First-principles data

r2SCAN predicts that the hcp Ru(0001) / Nb-terminated A15 Nb3Al(001) junction (sequence from the lowest layer up, 17:4 near-coincidence of surface cells, strains within 1.6%, 7° rotation between one crystal's close-packed rows and the next's) (remark: an idealized interface) has a Bader charge per area on the lower Ru (positive = electron loss) of -8.4 e/nm² and a net charge per unit area of the upper Nb3Al from Bader analysis of 8.4 e/nm². transition-state theory on r2SCAN+rVV10 predicts that the reaction [C2H3O2]* + Ru(dmpd)2 → dmpd* + [C2H3O2]Ru(dmpd)* (Ru(dmpd)2 = bis(2,4-dimethylpentadienyl)ruthenium) at a full inhibitor layer of acetic acid (bound by AcOH → C2H3O2* + ½ H2; 7.6 per nm²), less one molecule per cell, on clean (0001) facet of Ru (surface cell area 1.57 nm², p = 10 Pa) (remark: not checked against measurements; from a constrained structure, not a true saddle; with estimated vibrations) has a log10 of the prefactor of the reaction from the adsorbed state in s⁻¹ at 250 °C of 12.3 and a log10 of the first-order rate constant for reaction of the adsorbed species, in s⁻¹, at 250 °C of -36.8. B2GP-PLYP-D3(BJ)//ωB97X-D3(BJ) predicts that gaseous PH2(SMe) (name: (methanethiolato)phosphine) (remark: not checked against measurements) has a first vertical ionization energy of 9.18 eV and an IP_ad of 8.49 eV. r2SCAN predicts that interfacial H at coincident Mo(001)/TiN(001) (minimum-energy site, areal solute density 1/0.79 nm⁻², commensurate 8:9 surface cells, θ = 45°, ε(TiN) = -0.7%, -0.7%) (remark: an idealized interface, with no sites tried inside the TiN) has a d_min(H-Mo) at the H solute of 1.99 angstrom, a d_min(H-Ti) at the H solute of 2.13 angstrom, a Bader partial charge of the H impurity atom of -0.50 e and a Voronoi volume of the H solute of 9.9 Å³. PBE0-D3(BJ)/SMD//B3LYP-D4 with 12 explicit outer waters predicts that ligand exchange between [GeF4(OH)(H2O)]⁻ and HF yielding [GeF5(H2O)]⁻ and H2O in aqueous solution (remark: not checked against measurements, and ωB97M-V/SMD's mean absolute error on binding constants is 1.8 log units) has a log K value for the reaction at 25 °C of 4.3. harmonic transition-state theory on rev-vdW-DF2 predicts that the reaction AlH3* + CuCl* → AlH3Cl* + Cu* on Cu(111) (remark: this method missed its lab check on barriers; a lower path, on which other bonds change too, may exist; further bonds break past the saddle) has a log₁₀(k1/s⁻¹), forward step, per site with θ = 1 for each adsorbed reactant, T = 200 °C of 10.3, a log₁₀(k1/s⁻¹), forward step, per site with θ = 1 for each adsorbed reactant, T = 300 °C of 10.7, a log₁₀(k1/s⁻¹), forward step, per site with θ = 1 for each adsorbed reactant, T = 400 °C of 10.9 and a base-10 logarithm of the per-site reverse rate constant in s⁻¹ at 300 °C and unit coverages of 7.6. r2SCAN + Boltzmann transport with a constant mean free path predicts that orthorhombic CaIrIn4 (Pmma) (r2SCAN-optimized geometry with lattice parameters b < c < a) (remark: this method missed its lab check) has a weak-field ordinary Hall coefficient at 295 K with the magnetic field along the a axis of 8.01 ×10⁻¹⁰ m³/C, an ordinary low-field Hall coefficient RH for B ∥ b at 295 K (negative for electrons) of 2.14 ×10⁻¹⁰ m³/C, a normal Hall coefficient at 295 K in a weak magnetic field parallel to c (negative for n-type conduction) of 9.83 ×10⁻¹⁰ m³/C and an ordinary Hall effect (OHE) coefficient averaged over orientations at 295 K (weak field, negative for electrons) of 6.66 ×10⁻¹⁰ m³/C. HISS gives intact Ga–O bond near the amorphous HfO2/amorphous InGa3Zn2O8 interface (1.6 Å into the amorphous InGa3Zn2O8 from interface 2, total charge 0, reaction: among the atoms of Ga-O + H2, a step that breaks Ga-O, In-O, In-O, Hf-O, Hf-H and H-H and forms In-H, O-Hf and O-H) (remark: one path at one site in one model; the reactants have a lower arrangement; not checked against measurements) an initial-state energy on the reaction path, measured from the bare neutral site and isolated H2 of 0.83 eV. HSE06 on r2SCAN geometries predicts that a Ga atom (neighbours O at 1.84, 1.85, 1.86 and 1.88 Å; nearest metal Zn at 3.12 Å; 4.6 Å from the defect) at an O vacancy (charge +1; the missing O was bonded to 1 In and 3 Zn; nearest metals Zn at 1.9 Å, Zn at 2.0 Å, In at 2.2 Å, Zn at 2.4 Å and Ga at 3.4 Å) in amorphous form of InGaZnO4 (remark: not checked against measurements; a learned potential made the glass; it may ionize in a larger cell; this method's Ga and In couplings were 30 to 70% too small in two measured radicals; the isotropic part lacks core polarization; this form is never the stable one in HSE06) has an isotropic average Tr(A)/3 of the ⁶⁹Ga hyperfine tensor of 129 MHz, a principal value of A(⁶⁹Ga) with the smallest magnitude of 126 MHz, a principal ⁶⁹Ga HFCC (middle in magnitude) of 127 MHz and a principal ⁶⁹Ga hyperfine coupling constant of largest magnitude of 135 MHz. TASK predicts that substitutional gallium (Ga_Al) near the interface in an amorphous Al2O3-on-InGaZn4O7 stack, both layers amorphous (layer: amorphous Al2O3, distance from interface 1: 2.0 Å, bonded atoms: 4 O) (remark: one site in one model; shallow levels aren't counted) has a Fermi-level-independent charge state in the band gap of amorphous InGaZn4O7 of 0.00 e. r2SCAN-D4//PBE0-D3(BJ) gives the gas-phase reaction Hf(iBu)(NMe2)3 → HfH(NMe2)3 + Me2C=CH2 (remark: not checked against measurements) an enthalpy of reaction at 298 K of 100.6 kJ/mol. ωB97M-V/SMD//B3LYP-D4 with no outer waters predicts that aqueous [Sr(H2O)9]²⁺ (tricapped trigonal prismatic, singlet) has a Sr partial atomic charge (IAO) of 1.78 e, an average IAO charge per water ligand of 0.02 e and a most positive H atomic charge (IAO) of 0.421 e.